Simulation summary

| crystal | space group | system | functional | result |
|---|---|---|---|---|
| GaTi$_{2}$ | Cmcm, no. 63 | hafnium-on-titanium substitution (next to 6 Ga and 6 Ti), x_Hf = 12.5% | r2SCAN | electronic density of states near the Fermi level (within about 0.4 eV) 0.883 states/eV per atom |
| AlZn$_{2}$Pt$_{5}$ | Pbam, no. 55 | palladium-on-platinum substitution (next to 1 Al, 7 Pt and 4 Zn), 1 in every 20 substituted | HSE06 | electronic density of states near the Fermi level (within about 0.4 eV) 0.269 states/eV per atom |
| Ga$_{5}$Rh$_{6}$Sc | C2/m, no. 12 | - | HSE12 | electronic density of states near the Fermi level (within about 0.4 eV) 0.207 states/eV per atom |
| Ru$_{7}$Lu$_{4}$Ge$_{6}$ | Im$\bar{3}$m, no. 229 | neutral ruthenium on the lutetium site, 34 atoms per supercell | r2SCAN+SOC | electronic density of states near the Fermi level (within about 0.4 eV) 0.686 states/eV per atom |
| Rh7Ni2 | P-31m | - | PBEsol | electronic density of states near the Fermi level (within about 0.4 eV) 1.587 states/eV per atom; degree of spin polarisation around E$_{F}$ -0.96 %; largest local magnetic moment (spin contribution) 0.280 μ_B |
| In$_{2}$NbTa$_{2}$Se$_{6}$ | C2, no. 5 | - | PBEsol | electronic density of states near the Fermi level (within about 0.4 eV) 0.326 states/eV per atom |
| Ta$_{3}$BaK$_{2}$O$_{9}$ | P$\bar{3}$m1, no. 164 | tungsten-on-tantalum substitution (site 2 of 2), 1 in every 6 substituted | rMS-RPBEl | electronic density of states near the Fermi level (within about 0.4 eV) 0.158 states/eV per atom |
| FeAs$_{4}$ | C2/m, no. 12 | carbon-on-arsenic substitution (next to 3 As and 1 Fe), 1 in every 24 substituted | PBEsol | electronic density of states near the Fermi level (within about 0.4 eV) 0.488 states/eV per atom |
| Cu$_{2}$GeS$_{3}$ | Imm2, no. 44 | molybdenum-on-copper substitution, 1 in every 10 substituted | r2SCAN+SOC | electronic density of states near the Fermi level (within about 0.4 eV) 0.186 states/eV per atom |
| ordered CoNi$_{3}$Si$_{0.5}$Ge$_{1.5}$ | Pm, no. 6 | neutral silicon on the cobalt site (next to 3 Ge, 8 Ni and 2 Si), 24 atoms per supercell | TASK | electronic density of states near the Fermi level (within about 0.4 eV) 0.429 states/eV per atom |
| NiFe$_{3}$Zr$_{3}$Ge$_{2}$ | P31m, no. 157 | - | r2SCAN | electronic density of states near the Fermi level (within about 0.4 eV) 0.644 states/eV per atom; degree of spin polarisation around E$_{F}$ -27.58 %; largest local magnetic moment (spin contribution) 2.865 μ_B |
| ε-TaN | P$\bar{6}$2m, no. 189 | - | HSE06 | electronic density of states near the Fermi level (within about 0.4 eV) 0.073 states/eV per atom |
| CoRh$_{5}$Mo$_{2}$ | Amm2, no. 38 | neutral molybdenum vacancy (site 2 of 2), 32 atoms per supercell | HSE06 | electronic density of states near the Fermi level (within about 0.4 eV) 0.465 states/eV per atom; degree of spin polarisation around E$_{F}$ -0.41 %; total spin magnetic moment of the cell 9.829 μ_B; largest local magnetic moment (spin contribution) 2.363 μ_B |
| Ru$_{6}$Rh | C2/m, no. 12 | - | SG4 | electronic density of states near the Fermi level (within about 0.4 eV) 1.044 states/eV per atom |
| CaPtAuAl2 | P4/nmm | neutral Ca vacancy, 30-atom cell | optB88-vdW | electronic density of states near the Fermi level (within about 0.4 eV) 0.497 states/eV per atom |
| Rh$_{12}$Ir$_{3}$Fe | P4/mmm, no. 123 | - | HSE03 | electronic density of states near the Fermi level (within about 0.4 eV) 0.876 states/eV per atom; degree of spin polarisation around E$_{F}$ 1.70 %; largest local magnetic moment (spin contribution) 3.735 μ_B |
| MoN | P3m1, no. 156 | - | r2SCAN-L | electronic density of states near the Fermi level (within about 0.4 eV) 0.587 states/eV per atom |
| Mg2Sc2Ag3 | R-3m | - | HSE12 | electronic density of states near the Fermi level (within about 0.4 eV) 0.411 states/eV per atom |
| Pt$_{3}$CoLa$_{2}$Ge$_{4}$ | C222, no. 21 | palladium-on-platinum substitution (4-fold site), 1 in every 9 substituted | PBEsol | electronic density of states near the Fermi level (within about 0.4 eV) 0.558 states/eV per atom; degree of spin polarisation around E$_{F}$ -3.96 %; total spin magnetic moment of the cell 3.646 μ_B; largest local magnetic moment (spin contribution) 1.075 μ_B |
| Pd$_{3}$NiPt$_{4}$Mg | Fmm2, no. 42 | - | HSE06 | electronic density of states near the Fermi level (within about 0.4 eV) 0.479 states/eV per atom; degree of spin polarisation around E$_{F}$ -7.76 %; largest local magnetic moment (spin contribution) 1.413 μ_B |
| Zn$_{3}$RhIr$_{2}$Y$_{3}$ | P$\bar{6}$2m, no. 189 | palladium-on-iridium substitution, x_Pd = 8.33% | optPBE-vdW | electronic density of states near the Fermi level (within about 0.4 eV) 0.503 states/eV per atom |
| Ga$_{4}$YLaCa$_{2}$Si$_{2}$Ge$_{2}$ | C2/m, no. 12 | - | LDA | electronic density of states near the Fermi level (within about 0.4 eV) 0.356 states/eV per atom |
| Pt$_{8}$Si | I4/mmm, no. 139 | - | PBEsol | electronic density of states near the Fermi level (within about 0.4 eV) 0.892 states/eV per atom |
| InPd$_{2}$La$_{2}$ | P4/mbm, no. 127 | - | r2SCAN+SOC | electronic density of states near the Fermi level (within about 0.4 eV) 0.623 states/eV per atom |